When neutral Se on the Bi site (Se_{Bi}) (site 1 of 3) in a sheet of Bi3SbSeTe5 (20-atom cell) is calculated with PBEsol+D3(BJ) (remark: doubtful), the work function is 5.0 eV. We ran PBE on MgZnO2 [C2/m, no. 12] and found that its volume is 10 Å³ per atom. When the (100) surface of Cu2TlSe2 [I4/mmm] (3.8 Å film) is calculated with PBEsol, the surface energy is 0.4 J/m². We ran r2SCAN on an Al atom occupying a Zn lattice site (Al_{Zn}) (site 1 of 2) in ZnCdSe2 [P3m1, no. 156] (1 in 8) and found that its lattice constant a is 4.179 Å, its lattice constant c is 13.83 Å, its mean distance from the doped site to its 4 nearest neighbours is 2.469 Å and its change in volume per atom is 1.457 %. We ran r2SCAN on Zr2CN (110) [P4/mmm, no. 123] (13.8 Å film) and found that its density of states at the Fermi level is 0.242 states/eV per atom. When WMo (010) [Cmmm, no. 65] (13.5 Å film) is calculated with optB88-vdW (remark: doubtful: it includes the strain energy of another functional's geometry), the surface energy is 3.2 J/m². We ran PBEsol0 on a Cu atom occupying a Zn lattice site (Cu_{Zn}) (site 7 of 7) in MgZn7O8 [Pm, no. 6] (14.3% Cu) (remark: doubtful: the moment doesn't fit the electron count, so bands are partly filled on this k-mesh) and found that its computed widest gap near the Fermi level is 1.248 eV, its computed gap between filled and empty levels is 0.000 eV, its net spin moment of the cell is 0.500 μB and its largest spin moment on one atom is 0.284 μB. We ran PBE on a neutral missing Hf atom (v_{Hf}) (next to 4 S and 2 Se) in a sheet of HfSSe (27-atom cell) (remark: doubtful) and found that its electron affinity is 4.9 eV. We ran PBEsol on Rb4B4Se5S7 [P1, no. 1] and found that its formation energy is -0.7 eV per atom. We ran PBEsol on SnGeO4 (010) [Cmmm, no. 65] (16.4 Å film) and found that its ionization potential is 7.3 eV. We ran PBEsol on indium monochloride (001) [Cmcm, no. 63] (6.7 Å film) and found that its ionization potential is 5.2 eV. We ran PW91 on S substituting for O in a sheet of H3OCl (1 in 4) (remark: doubtful) and found that its ionization potential is 7.8 eV.